Calculated properties

r2SCAN gives an O atom (bonded to 3 In and 1 Ga; 3.36 Å from the defect) at an O vacancy (charge +2; the missing O was bonded to 1 In, 1 Ga and 1 Zn; nearest metals In at 2.1 Å, Ga at 2.3 Å, Zn at 2.4 Å, In at 3.0 Å and In at 3.4 Å) in am-InGaZnO4 (remark: such values missed their lab check; a learned potential made the glass; the sign means little, as η is near 1) a C_Q(¹⁷O) of 3.65 MHz and an electric field gradient asymmetry parameter of 0.92. HSE06 predicts that Mg at the Si position next to a F interstitial defect in low quartz (SiO2) (charge -2, spin 1/2, about C1 symmetry, nucleus: F with 1 Si at 1.77 Å and 1 Mg at 2.09 Å, part of the defect, 2.09 Å from the atom with the most spin) (remark: in a test radical the isotropic part was over 25% off the all-electron value) has a principal value of A(¹⁹F) with the smallest magnitude of -14.0 MHz, a principal value of A(¹⁹F) with the second-largest magnitude of -16.4 MHz, a largest-magnitude principal value of the ¹⁹F hyperfine tensor of 651 MHz and a core-polarization contribution to the isotropic ¹⁹F hyperfine constant of -154 MHz. rev-vdW-DF2//r2SCAN+rVV10 predicts that HCOOH adsorbed on fluorinated monoclinic HfO2(001) with 7.6 bridging F per nm² (coverage 0.95 per nm², intact) (remark: not checked against measurements; one of several forms of this termination; the surface is metastable, as it has a lower form) has an adsorption energy, defined as E(adsorbate/surface) − E(surface) − E(free adsorbate) of -1.37 eV.